Calculated properties

YCeO2I2 (No. 99) | r2SCAN+rVV10 | formation energy -3.01 eV per atom
Pt6B (Fddd) | DFT-r2SCAN | formation energy -0.11 eV per atom
Zn4Au3AgSr2 (No. 115) | DFT-r2SCAN | formation energy -0.48 eV per atom
C4H6N7NaO2 (No. 14) | r2SCAN+rVV10 | formation energy -0.30 eV per atom